Within r2SCAN+rVV10, a Ba(110)/Al-terminated 211 MAX-structured Ti$_2$AlN(0001) stack is found to have an ideal work of separation (W$_{sep}$) of 1.51 J/m2, a work of adhesion (limited to the metal's work of cohesion) of 0.798 J/m2, a contact angle (CA) of 0 deg and a vertical distance across the interface of 2.82 Å.